DFT results

When the etch step (*Si)2(*SiCl)Si• + CH3F(g) → (*Si)2(*SiCl)SiF + CH3(g) (the dangling bond taking F from CH3F) on Si(100)-(2×1):Cl with one Cl per dimer atom (simulation cell of 1.18 nm²) is calculated with r2SCAN+rVV10 (remark: its k-points omit Γ, so the gap may be too wide), the lowest unoccupied level of the slab (after the step, with any gaseous product gone, relative to vacuum) is -4.77 eV.
When gaseous W(NH2)2 (name: diamidotungsten) is calculated with ωB97M-V//ωB97X-D3(BJ) (remark: a ground state's spin is unsure), the change in the cation's energy on relaxing from the neutral's geometry is -0.92 eV and the change in the anion's energy on relaxing from the neutral's geometry is -0.08 eV.